Calculated properties

Pd4Ge (Cmmm) was studied in r²SCAN, where its ΔEf equals -0.3 eV per atom.

Within r²SCAN, Ge2SSe3 (Pm) (remark: doubtful: it includes the strain energy of another functional's geometry) is found to have a ΔEf of -0.2 eV per atom.